DFT results

formula; case; method; remark; smallest bond length d(Ir–Ir) [Å]; longest Ir–Ir bond length [Å]; iridium–carbon bond distance to the adsorbate [Å]
0.25 ML O(fcc)/Ir(111)-(2×2); "surface Ir atom (bonded to 9 Ir, and to C of the adsorbate; 1.1 Å below the adsorbate-free surface's top heavy atom) beside intact adsorbed dicobalt hexacarbonyl tert-butylacetylene, coverage 0.98 per nm²"; r2SCAN+rVV10; at best metastable, as a reacted form is lower; 2.71; 2.79; 2.01